* (0 0 1) YAu2GaAl surface [No. 129], terminated by a half layer of Au, with Ga beneath: DFT (r2SCAN) WF 4.40 eV
* MgZnO2 [R-3m], Li on Zn's site: r2SCAN with HSE06 band edges (remark: further charges may be stable) transition level ε(1−/0) measured from the VBM 0.78 eV, transition level ε(1−/0) measured down from the CBM 3.69 eV
* Mg2TeSe [No. 8], Pm atom occupying a Mg lattice site (Pm_Mg), crystallographic site 2a located at 0.75, 0, 0.21: hybrid DFT (HSE06) (remark: further charges may be stable; 4f levels left out) transition level ε(0/1+) measured from the VBM 2.66 eV, transition level ε(0/1+) measured down from the CBM 0.35 eV, transition level ε(1−/0) measured from the VBM 2.99 eV, transition level ε(1−/0) measured down from the CBM 0.02 eV
* (0 1 -1) BaAg2SnTeSe3 surface [No. 1], terminated by a half layer of Ba, with Se beneath, from the bulk band edges: r2SCAN+rVV10 electron affinity 2.85 eV